Simulation summary

r2SCAN+U, scaled to measurement predicts that Mg$_{2}$TeO$_{5}$ (C2/c) (remark: relaxed in a mixed state, so perhaps too high) has an energy of Mn²⁺'s emission from r2SCAN+U of 1.67 eV. r2SCAN+U, scaled to measurement gives CaTe$_{2}$O$_{5}$ (P2$_{1}$/c) an energy of Mn²⁺'s emission from r2SCAN+U of 2.02 eV. r2SCAN+U, scaled to measurement predicts that La$_{2}$CaGeO$_{6}$ (P2$_{1}$/c) has an energy of Mn²⁺'s emission from r2SCAN+U of 1.89 eV. r2SCAN+U, scaled to measurement gives Ca2AlTiSi2O9F (P1) an energy of Mn²⁺'s emission from r2SCAN+U of 2.03 eV.